First-principles data

formula, symmetry, functional, result
NH4I, P4/nmm, r2SCAN+rVV10, ab-plane hole mass 1.9 m_e; hole eff. mass (c direction) 0.66 m_e
NaLaOsO6, P312, r2SCAN meta-GGA, mean atomic volume 14.3 A^3/atom